Calculated properties

Within r²SCAN, U$_2$O$_2$Cl$_5$ in #63 is found to have a calculated density of 4.65 g cm⁻³, a formation energy ΔE$_{cp}$ relative to the most competing phases of -15 meV/atom and a cohesive energy of 5.16 eV/atom.
Within r²SCAN, CaBi$_3$ in #63 is found to have a magnetization M of 0.00 μB per atom.
Within r²SCAN, Cs$_2$NiSb$_2$ in #51 is found to have an atomic volume of 41.4 Å^3/atom.
CdSeO4 in Cmcm was studied in r²SCAN+rVV10, where its atomic volume equals 13.9 Å^3/atom.
LaNiSi$_2$ in #63 was studied in r²SCAN, where its E$_{form}$ equals -0.83 eV/atom.
UPSe in P4/nmm was studied in r²SCAN+rVV10, where its modulus of rigidity (G) equals 51 GPa and its Young's modulus equals 128 GPa.
Within r²SCAN+U, sodium ferrate(V) (Na$_3$FeO$_4$) in #13 is found to have a highest magnetic moment on any atom of 2.69 μB, a saturation magnetisation μ_0M_s of 0.00 T and an energy of the lowest non-ferromagnetic order relative to the ferromagnetic state of -27 meV per magnetic atom.
La2CoCrO6 in R-3 was studied in r²SCAN+U, where its calculated density equals 7.04 g cm⁻³ and its formation energy ΔE$_{cp}$ relative to the most competing phases equals 0 meV/atom.